First-principles data

Within our DFT code (PBE), Pd3Au/Ru(0001) is found to have an ε_d of -2.32 eV, a minimum site-exchange energy with the second layer of 1.39 eV, a ΔE(OH) − ΔE_scaling(OH) of -0.03 eV and an overpotential for O₂ reduction of 0.770 V.
Within DFT-r2SCAN, Si: silicon with 3 B, 1 N and 1 H added, and 3 Si removed, in charge state −2, structure fc4e86 is found to have a ΔE vs. initial structure of -1.90 eV.
Within our DFT code (r2SCAN), GaAs with 50% GaP, doped with 10^18.75 cm⁻³ Be, grown at 850 °C with anion share 0.5 (remark: an upper limit) is found to have a compensating charge density (log10 of the value in cm⁻³) of 12.
Lu4C2PI (space group P-6m2) was studied in r2SCAN+rVV10, where its mean atomic volume equals 19.5 Å³ per atom.
a RhPb2(101) slab (space group #140) was studied in DFT-PBE, where its electron work function equals 3.95 eV.
Within DFT-r2SCAN, a Hf4CS(0001) slab (space group #187) is found to have a surface energy σ of 1.53 J/m^2.
Within DFT-r2SCAN, SrCd2Br6 (space group #12) is found to have a DOS effective mass of electrons m_de of 0.37 mₑ, a m*_e along the lightest axis of 0.37 mₑ, a m*_e along the heaviest axis of 0.38 mₑ, an interband spacing to the next-higher band at the electron band edge of 1.23 eV, a hole density-of-states effective mass of 8.01 mₑ and a m_h* along the lightest direction of 1.30 mₑ.
The (100) surface of ThIrSi3 (space group I4mm) was studied in r2SCAN+rVV10, where its electron work function equals 4.09 eV.
Within RPBE, a LaIrSn(10-10) slab (space group #189) is found to have a DFT-RPBE adsorption energy E_ads of C of 2.34 eV, a CH3 adsorption energy using the revised PBE functional of Hammer, Hansen and Nørskov of 0.47 eV and a DFT-RPBE adsorption energy of atomic carbon minus that of CH3 of 1.88 eV.
Cs2EuBr4 (space group #139) was studied in r2SCAN+rVV10, where its mean atomic volume equals 43.5 Å³ per atom.
Within DFT-r2SCAN, CsLa2H2S2 (space group #166) is found to have a formation energy from the elements of -1.53 eV per atom.
a Ca3CrN3H(10-10) slab (space group #176) (spin polarization neglected) was studied in r2SCAN+rVV10, where its surface energy σ equals 1.17 J/m^2.
Within DFT-PBEsol, Na2CdSiO4 (space group #82) is found to have a formation energy from the elements of -2.05 eV per atom.
TiSiTe (space group P4/nmm) was studied in r2SCAN+D4, where its magnetic moment equals 0.00 μB per atom.
a BaTh2Si6(0001) slab (space group #191) was studied in r2SCAN+rVV10, where its surface energy σ equals 1.14 J/m^2.
a SrPd2As2(116) slab (space group #139) was studied in DFT-r2SCAN, where its surface energy σ equals 0.71 J/m^2.
Within HSE06+D3, ThZnAsN (space group #36) is found to have a mean atomic volume of 19.2 Å³ per atom.
Within DFT-r2SCAN, RbY2F7 (space group #65) is found to have a magnetic moment of 0.00 μB per atom.
Within r2SCAN+rVV10, Li2PdCl6 (space group #5) is found to have a formation energy from the elements of -1.27 eV per atom.
Ru: the Ru(0001) surface with 2 O and 1 H added, structure d7c77b was studied in DFT-r2SCAN, where its ΔE vs. initial structure equals -0.94 eV.
SnS, doped with 10^18 cm⁻³ Na, grown at 685 °C with anion share 1 and 10^−2.5 bar of hydrogen, annealed at 275 °C was studied in our DFT code (r2SCAN) (remark: hydrogen from H2 or its compound with the anion, whichever gives it the lower chemical potential), where its log10 of the p-type carrier density in 1/cm³ equals 20.39, its acceptor energy level equals 0.00141 eV, its compensating charge density (log10 of the value in cm⁻³) equals 14.92 and its chemical potential excess over saturation equals -0.651 eV.
ordered Rb0.5K0.5I (space group #225) was studied in r2SCAN+rVV10, where its self-trapping energy E_ST of a hole equals 0.47 eV, its STH level depth equals 1.89 eV and its activation energy for hole hopping equals 0.08 eV.
the Si dimer terminated by F on the left atom and H on the right was studied in DFT-PBE, where its combined strain and steric hindrance energy equals 0.13 eV per dimer and its ionisation energy equals 5.51 eV.
TlAlSi3P4 (space group Cm) was studied in r2SCAN+rVV10, where its computed direct band gap equals 0.96 eV.
Within DFT-r2SCAN, PdBe2 (space group #139) is found to have a magnetic moment of 0.00 μB per atom.
Within our DFT code (PBEsol), BN: monolayer hexagonal BN with 1 B, 1 F and 1 O added, and 2 N removed, structure 790e25 is found to have a ΔE vs. initial structure of 0.00 eV.
B-doped diamond (C) with a dopant concentration of 10^18.75 cm⁻³, annealed at 575 °C after growth at 1700 °C and a hydrogen pressure of 10^−3 bar was studied in VASP (PBEsol with hybrid band edges) (remark: hydrogen from H2 or its compound with the anion, whichever gives it the lower chemical potential), where its log10 of the p-type carrier density in 1/cm³ equals 16.36, its log₁₀(solubility/cm⁻³) equals 19.76 and its chemical potential excess over saturation equals -0.690 eV.
LaTi3GeSb3 (space group #69) was studied in a learned potential, on a structure that the potential relaxed and DFT didn't, where its MLIP-relaxed volume (no DFT relaxation) equals 21.67 Å³ per atom, its formation energy from a machine-learning potential on its own relaxed structure without DFT relaxation equals -0.761 eV per atom and its MLIP energy above competing phases (MLIP-relaxed structure, no DFT relaxation) equals 53 meV per atom.
ZrO2: monoclinic ZrO2 with 1 C added and 3 O removed, in charge state −1, structure f14154 was studied in our DFT code (PBEsol), where its ΔE vs. initial structure equals -0.70 eV.
Within DFT-r2SCAN, Cs4Sb2O5 (space group Amm2) is found to have a ρ_calc of 4.57 g/cc, an E_compound − E_competing phases of 51 meV per atom and a crystal binding energy relative to isolated atoms of 3.60 eV per atom.
Ba3PbNd8Pd4O20 (space group Pnc2) was studied in DFT-HSE06 (remark: 4f levels left out), where its computed electronic band gap equals 4.15 eV.
LiNiGa2 (space group #225) was studied in r2SCAN+rVV10, where its magnetic moment equals 0.00 μB per atom.